{"formula": "CuMg14ZnO16", "sg": "P4/mmm", "xc": "DFT-r2SCAN", "effective mass of electrons [m_0]": 4.10}
{"formula": "Fr2WF6", "sg": "I4/mmm", "xc": "r2SCAN+U", "effective mass of electrons [m_0]": 20.00}
{"formula": "FrGdMnSe3", "sg": "Cmcm", "xc": "r2SCAN+rVV10", "effective mass of electrons [m_0]": 3.40}
{"formula": "MgV4O10·4H2O", "sg": "P-1", "xc": "r2SCAN+U", "effective mass of electrons [m_0]": 8.60}